Simulation summary

| crystal | space group | system | theory | remark | electron effective mass [mₑ] |
|---|---|---|---|---|---|
| Cd2ZnS2Se | P3m1, No. 156 | (0001) in-plane biaxial strain of +1.5% | DFT (LDA) | - | 0.09 |
| ordered Hf0.5Zr0.5O2 | C2/m, No. 12 | - | LAK | - | 2.88 |
| HfSn3S8 | C2/m | +1.5% biaxial strain in the (100) plane | PBE+D3(BJ) | - | 0.48 |
| PdTe2 (palladium ditelluride) | - | isolated sheet, biaxially strained in plane by +2% | DFT-PBEsol | doubtful | 0.53 |
| ZrTiN2O | Cc, No. 9 | (001) in-plane biaxial strain of -1% | DFT-r2SCAN | - | 1.27 |
| AlB3N2P2 | R3m | at 3 GPa | GFN1-xTB (tight binding) | doubtful: the gap is so narrow that the bands may be inverted | 0.28 |
| ScTaO4 (scandium orthotantalate) | P-4m2, No. 115 | - | DFT-PBE | doubtful | 0.67 |
| ordered In0.8Ga0.2P | Imm2, No. 44 | +3% [001] uniaxial strain | DFT-PBE | - | 0.03 |